crystal; theory; remark; result
melt-quenched amorphous LaHfOx (La:Hf = 92:8); r2SCAN+rVV10; a learned potential made the glass; "ρ 6.479 g/cm³; Young's modulus of elasticity 79.6 GPa; average coordination number of the cations 6.35; avg. bond length 2.424 Å; energy of formation -3.67 eV per atom"
melt-quenched amorphous Ta0.59Hf0.18Zr0.18Si0.05Ox; r2SCAN+rVV10; a learned potential made the glass; "ρ 7.267 g/cm³; Young's modulus of elasticity 107 GPa; average coordination number of the cations 5.87; avg. bond length 2.015 Å; energy of formation -3.24 eV per atom"
amorphous Sb11Ge10Se79; r2SCAN with HSE06's shift; "a learned potential made the glass; this method failed a lab check: Tauc gap, between like materials"; computed Tauc band gap 1.45 eV
melt-quenched amorphous La0.51Ti0.49Ox; r2SCAN+rVV10; a learned potential made the glass; "ρ 5.262 g/cm³; Young's modulus of elasticity 93.5 GPa; average coordination number of the cations 6.30; avg. bond length 2.260 Å; energy of formation -3.60 eV per atom"
amorphous Al59Si41 oxynitride with 42% N; r2SCAN+rVV10; a learned potential made the glass; "ρ 3.003 g/cm³; Young's modulus of elasticity 180 GPa; average coordination number of the cations 4.22; avg. bond length 1.787 Å; energy of formation -2.25 eV per atom"
melt-quenched amorphous Ge–Si–Sb–Te (11 at.% Ge, 6 at.% Si, 17 at.% Sb and 66 at.% Te); r2SCAN with HSE06's shift; "a learned potential made the glass; this method failed a lab check: Tauc gap, between like materials"; computed Tauc band gap 0.733 eV
melt-quenched amorphous Si-Mg-O-N (cation ratio Si:Mg = 78:22, N/(N+O) = 0.43); r2SCAN meta-GGA; a learned potential made the glass; static k value 7.77
melt-quenched amorphous Ge–Sb–Se (31 at.% Ge, 14 at.% Sb and 55 at.% Se); r2SCAN+D3; a learned potential made the glass; ΔEf -0.153 eV per atom
melt-quenched amorphous Ge–Te–S (31 at.% Ge, 33 at.% Te and 36 at.% S); r2SCAN meta-GGA; a learned potential made the glass; static k value 14.4
melt-quenched amorphous Zr-Hf-O-N (cation ratio Zr:Hf = 60:40, N/(N+O) = 0.22); r2SCAN with HSE06's shift; a learned potential made the glass; "computed Tauc band gap 3.61 eV; refractive index at a wavelength of 633 nm 2.362"
melt-quenched amorphous silicon-carbon-nitrogen (38 at.% Si, 54 at.% C and 8 at.% N, 2.042 g/cc); r2SCAN+rVV10; a learned potential made the glass; "Young's modulus of elasticity 127 GPa; avg. bond length 1.822 Å; energy of formation 0.390 eV per atom; pressure -4.9 GPa"
melt-quenched amorphous Sn0.56Zr0.28In0.16Ox; r2SCAN meta-GGA; a learned potential made the glass; static k value 16.6
amorphous Sn42In37Zn21 oxide; r2SCAN+rVV10; a learned potential made the glass; "ρ 6.569 g/cm³; Young's modulus of elasticity 113 GPa; average coordination number of the cations 5.47; avg. bond length 2.090 Å; energy of formation -1.75 eV per atom"
melt-quenched amorphous La-Si-O-N (cation ratio La:Si = 88:12, N/(N+O) = 0.22); r2SCAN+rVV10; a learned potential made the glass; "ρ 5.948 g/cm³; Young's modulus of elasticity 76.1 GPa; average coordination number of the cations 5.85; avg. bond length 2.409 Å; energy of formation -3.10 eV per atom"
melt-quenched amorphous Si0.49B0.21Al0.15Zn0.15Ox; r2SCAN with HSE06's shift; a learned potential made the glass; "computed Tauc band gap 5.66 eV; refractive index at a wavelength of 633 nm 1.535"
melt-quenched amorphous SiLaOx (Si:La = 89:11); r2SCAN meta-GGA; a learned potential made the glass; static k value 5.55
melt-quenched amorphous B0.42Al0.28Si0.22P0.08Ox; r2SCAN with HSE06's shift; a learned potential made the glass; "computed Tauc band gap 7.16 eV; refractive index at a wavelength of 633 nm 1.488"
melt-quenched amorphous Si0.6Al0.25La0.15Ox; r2SCAN meta-GGA; a learned potential made the glass; ΔEf -3.091 eV per atom
melt-quenched amorphous Ti0.63Nb0.3Ta0.07Ox; r2SCAN+rVV10; a learned potential made the glass; "ρ 4.624 g/cm³; Young's modulus of elasticity 105 GPa; average coordination number of the cations 5.75; avg. bond length 1.960 Å; energy of formation -3.12 eV per atom"
melt-quenched amorphous As–Te (15 at.% As and 85 at.% Te); HSE06 hybrid DFT; a learned potential made the glass; computed band gap (tail states excluded) 1.13 eV
melt-quenched amorphous Sn0.65In0.26Al0.09Ox; r2SCAN meta-GGA; a learned potential made the glass; static k value 14.4
melt-quenched amorphous Ti0.49Ta0.29Nb0.22Ox; r2SCAN with HSE06's shift; a learned potential made the glass; "computed Tauc band gap 4.19 eV; refractive index at a wavelength of 633 nm 2.244"
melt-quenched amorphous In0.65Ge0.22Hf0.13Ox; r2SCAN+rVV10; a learned potential made the glass; "ρ 6.684 g/cm³; Young's modulus of elasticity 103 GPa; average coordination number of the cations 5.45; avg. bond length 2.083 Å; energy of formation -2.05 eV per atom"
melt-quenched amorphous Hf0.48Zr0.28Mg0.24Ox; r2SCAN+rVV10; a learned potential made the glass; "ρ 7.201 g/cm³; Young's modulus of elasticity 145 GPa; average coordination number of the cations 6.07; avg. bond length 2.103 Å; energy of formation -3.57 eV per atom"